Calculated properties

Task: estimate the DFT (r2SCAN) result for AgCu₂PS₄(010) surface [Pmn2₁, No. 31].
Answer: surface energy σ 0.21 J/m²

Q: What does DFT (r2SCAN) give for Li₂InAlS₄ [I4̄, No. 82]?
A: The net magnetic moment μ is 0.00 μ_B/atom.

Task: estimate the r2SCAN+rVV10 result for Ag₂MgGeS₄ [I4̄, No. 82].
Answer: atomic volume 22.1 A^3/atom

Task: estimate the r2SCAN+U result for the (111) surface of columbite-type NiV2O6 [Pbcn].
Answer: surface energy σ 0.81 J/m²